Calculated properties

GaAl3O6 (space group R3), Pb_{Al} center (site 2 of 3), sublattice concentration 1/12
functional: PBEsol
a: 4.914 Å
lattice constant c: 13.29 Å
average nearest-neighbor distance at the 6-coordinate dopant site: 2.249 Å
ΔV_atom/V_atom: 4.695 %